Simulation summary

crystal, symmetry, method, E_form [eV/atom], experiment
orthorhombic B2H6, #64, r2SCAN+D4, -0.03, -
BaI2, P4/nmm, r2SCAN+rVV10, -2.03, BaI2 (Pnma): formation enthalpy = -605 kJ/mol (298 K)
NaPbLaF6, P3, r2SCAN+rVV10, -3.56, -
trigonal LiLaO2, #156, r2SCAN+rVV10, -2.92, -
monoclinic CeCdF6, #11, r2SCAN+U, -3.43, -
cubic Os3Al3Si4, #229, DFT (PBE), -0.28, -
trigonal Ta5C3Sb, #164, r2SCAN+rVV10, -0.61, -
Ta2Re3Si4, P21/c, r2SCAN meta-GGA, -0.28, -
monoclinic Na3AgC4, #12, r2SCAN meta-GGA, 0.27, -
trigonal Cs3Co2O5Br, #156, r2SCAN+U, -1.34, -
LaAlSi2, P-3m1, DFT (PBE), -0.52, -
orthorhombic YCu2, #74, r2SCAN meta-GGA, -0.24, -
NaCrS2, P-3m1, r2SCAN+rVV10, -1.27, -
AgFeO2, Pna21, DFT (PBE), -0.82, -
Na2Mn(SO4)F2, P21/m, r2SCAN meta-GGA, -2.17, -
YbF2, Fm-3m, DFT (PBE), -3.65, "formation enthalpy = -1184 kJ/mol, or -4.09 eV/atom (298 K)"